Compound & Symmetry & Theory & Volume [Å³ per atom] \\
\hline
Rh7In & Fm-3m & PET-OMat-S (machine-learned potential) & 14.7 \\